Q: What does Boltzmann equation in r2SCAN, with Ba's mass set to 226 give for Ba8In8O19 (space group Cm) (temperature: 300, mass of: Ba, mass: 226.0)?
A: The mean lattice thermal conductivity at 300 K by the Boltzmann equation in r2SCAN, with one element's mass changed is 1.79 W/(m K), the lattice thermal conductivity in its best direction at 300 K by the Boltzmann equation in r2SCAN, with one element's mass changed is 2.04 W/(m K), the lattice thermal conductivity in its worst direction at 300 K by the Boltzmann equation in r2SCAN, with one element's mass changed is 1.58 W/(m K), the ratio of the best direction's lattice thermal conductivity to the worst's at 300 K by the Boltzmann equation in r2SCAN, with one element's mass changed is 1.29, the mean lattice thermal conductivity with one isotope of each element at 300 K by the Boltzmann equation in r2SCAN, with one element's mass changed is 1.79 W/(m K) and the mean width of the phonons, as a share of their frequency, at 300 K by the Boltzmann equation in r2SCAN, with one element's mass changed is 3.99 %.

Q: What does r2SCAN0 give for Ba<sub>3</sub>GeO<sub>5</sub> (space group I4/mcm, no. 140)?
A: The electronic permittivity is 3.39, the lowest optical vibration at Γ is -10 cm⁻¹ and the highest vibration at Γ, with the longitudinal shift is 810 cm⁻¹.

Task: estimate the a fit to the RPA's screening (on r2SCAN's bands) result for HgCd<sub>2</sub>Te<sub>3</sub> (space group Cc, no. 9).
Answer: inverse range of the screening 1.11 Å⁻¹

Task: estimate the DFT-r2SCAN result for the (01-11) surface of PbCu2SiS4 (space group P3221) (remark: may be polar).
Answer: surface energy 0.43 J/m2

Q: What does DFT-r2SCAN give for Ba<sub>2</sub>Mg<sub>6</sub>Si<sub>3</sub> (space group P-62m, no. 189)?
A: The resistivity at 300 K of a square wire 8 nm wide in r2SCAN, with any correction for spin-orbit coupling is 74.6 μΩ cm, the Drude lifetime of the electrons at 300 K in r2SCAN, with any correction for spin-orbit coupling is 10.0 fs, the phonon-limited resistivity at 77 K by Ziman's formula is 16.08 μΩ cm, the plasma energy in r2SCAN, with any correction for spin-orbit coupling is 2.06 eV, the rise of the phonon-limited resistivity with temperature at 300 K in r2SCAN, with any correction for spin-orbit coupling is 0.369 % per K and the ratio of the highest to the lowest resistivity by direction in r2SCAN, with any correction for spin-orbit coupling is 3.24.

Task: estimate the r2SCAN+rVV10 result for Bi2TeS2 (space group R3m).
Answer: lowest optical vibration 37 cm⁻¹ and highest vibration at Γ, with the longitudinal shift 244 cm⁻¹

Task: estimate the DFT-r2SCAN result for Rb<sub>2</sub>BaO<sub>2</sub>(11-1) (space group P2<sub>1</sub>/c, no. 14).
Answer: surface energy 0.29 J/m2

Q: What does Boltzmann equation in r2SCAN give for CsYZnTe3 (space group Cmcm)?
A: The share of the lattice thermal conductivity that is tunnelling between modes at 300 K by the Boltzmann equation in r2SCAN is 9.50 %, the ratio of the best direction's lattice thermal conductivity to the worst's at 300 K by the Boltzmann equation in r2SCAN is 3.88, the lattice thermal conductivity in r2SCAN at 300 K in the worst direction is 0.397 W/(m K), the mean width of the phonons, as a share of their frequency, at 300 K by the Boltzmann equation in r2SCAN is 2.75 % and the mean lattice thermal conductivity at 300 K by the Boltzmann equation in r2SCAN is 0.96 W/(m K).

Task: estimate the DFT-r2SCAN result for NdCoAl<sub>4</sub>(101) (space group Pmma, no. 51) (no spin).
Answer: surface energy 1.53 J/m2

Task: estimate the r2SCAN, Reuss's bound at 300 K result for Hf<sub>3</sub>Nb<sub>2</sub>Ga<sub>3</sub> (space group P6<sub>3</sub>/mcm, no. 193).
Answer: Reuss bulk modulus at 300 K by r2SCAN 142.2 GPa

Q: What does phonons alone in PBEsol, at 300 K give for Hf<sub>5</sub>TaC<sub>6</sub> (space group C2/m, no. 12)?
A: The mean free path of electrons at 300 K is 13.3 nm.

Task: estimate the r2SCAN+rVV10 result for Li<sub>2</sub>MgGeTe<sub>4</sub> (space group I-4, no. 82).
Answer: lattice thermal conductivity along a at 300 K by the Boltzmann equation in r2SCAN 2.72 W/(m K), lattice thermal conductivity along b at 300 K by the Boltzmann equation in r2SCAN 2.72 W/(m K), lattice thermal conductivity along c at 300 K by the Boltzmann equation in r2SCAN 3.01 W/(m K), free path beyond which half of the heat is carried at 300 K by the Boltzmann equation in r2SCAN 51.2 nm, mean lattice thermal conductivity with one isotope of each element at 300 K by the Boltzmann equation in r2SCAN 2.87 W/(m K) and share of the heat-carrying phonons' scattering that is by four-phonon collisions at 300 K by the Boltzmann equation in r2SCAN 17.4 %